Computed values

* tetragonal MgBeI4 in I-4: DFT (LDA) maximum longitudinal piezoelectric stress coefficient e 0.11 C m⁻², max. longitudinal piezoelectric d coefficient 6.6 pC/N, peak longitudinal piezo voltage constant g 127.8 mV m/N, orientation-optimized shear piezoelectric coefficient 22.0 pC/N, hydrostatic charge constant (dh) 0.0 pC/N, maximum thickness-extensional electromechanical coupling coefficient k_t² 0.8 %
* orthorhombic KInF4 in Cmc21: DFT-r2SCAN maximum longitudinal piezoelectric stress coefficient e 0.57 C m⁻²
* tetragonal LiInI4 in I-4: DFT (LDA) maximum longitudinal piezoelectric stress coefficient e 0.10 C m⁻², max. longitudinal piezoelectric d coefficient 6.7 pC/N, peak longitudinal piezo voltage constant g 115.4 mV m/N, orientation-optimized shear piezoelectric coefficient 21.8 pC/N, hydrostatic charge constant (dh) 0.0 pC/N, maximum thickness-extensional electromechanical coupling coefficient k_t² 0.7 %
* orthorhombic K2TeS2 in Imm2: DFT-r2SCAN maximum longitudinal piezoelectric stress coefficient e 1.71 C m⁻², max. longitudinal piezoelectric d coefficient 78.9 pC/N, peak longitudinal piezo voltage constant g 309.7 mV m/N, orientation-optimized shear piezoelectric coefficient 107.6 pC/N, hydrostatic charge constant (dh) 69.8 pC/N, maximum thickness-extensional electromechanical coupling coefficient k_t² 50.7 %